r2SCAN gives the TiB₂O₅ (010) surface (Pbcn) a surface energy of 0.67 J/m².

r2SCAN predicts that the MgIr₂ (101̄1) surface (P6₃/mmc) has a surface energy of 1.93 J/m².

r2SCAN predicts that the (103) surface of TaNb2O6 (P-421m) has a surface energy of 1.22 J/m².

r2SCAN gives the BaSrGe₃ (101) surface (Cmcm) a surface energy of 0.51 J/m².